Simulation summary

Q: What does HSE06+D3 give for a 2D form of monoclinic Sb2S3 (antimony sulfide) [No. 14] (4L)?
A: The avg. NN distance rNN is 2.444 Å, the thickness between the outermost atoms is 18.08 Å and the mean interlayer d-spacing is 5.087 Å.

Task: estimate the DFT (r2SCAN) result for the (110) facet of tetragonal ordered Ba0.5Ca0.5Au [No. 123] (10.6 Å slab).
Answer: avg. NN distance rNN 3.107 Å, film thickness t from the outermost nuclear positions 8.562 Å and minimum interatomic distance 2.975 Å

Q: What does hybrid DFT (HSE06) give for the (110) facet of tetragonal Ti2FePtSb2 [No. 122] (4.3 Å slab)?
A: The avg. NN distance rNN is 2.288 Å, the film thickness t from the outermost nuclear positions is 2.899 Å and the minimum interatomic distance is 1.864 Å.

Task: estimate the hybrid DFT (HSE06) result for the (11-20) facet of rhombohedral Cs5AuAs2 [No. 166] (9.2 Å slab).
Answer: avg. NN distance rNN 3.145 Å, film thickness t from the outermost nuclear positions 7.284 Å and minimum interatomic distance 2.514 Å

Task: estimate the hybrid DFT (HSE06) result for the (010) facet of monoclinic YSeO3F [No. 11] (14.0 Å slab).
Answer: avg. NN distance rNN 1.861 Å, film thickness t from the outermost nuclear positions 12.81 Å and minimum interatomic distance 1.660 Å

Task: estimate the DFT (r2SCAN) result for the (11-20) facet of rhombohedral MgTi2C [No. 166] (6.1 Å slab).
Answer: avg. NN distance rNN 2.266 Å, film thickness t from the outermost nuclear positions 4.503 Å and minimum interatomic distance 1.948 Å

Task: estimate the DFT (r2SCAN) result for the (110) facet of tetragonal MgNb2Ir3 [No. 123] (6.2 Å slab).
Answer: avg. NN distance rNN 2.644 Å, film thickness t from the outermost nuclear positions 4.593 Å and minimum interatomic distance 2.524 Å

Task: estimate the r2SCAN+D3(BJ) result for a 2D form of tetragonal ThNI (thorium nitride iodide) [No. 129] (layer count 1).
Answer: avg. NN distance rNN 2.740 Å, thickness between the outermost atoms 6.286 Å and lattice parameter a 4.103 Å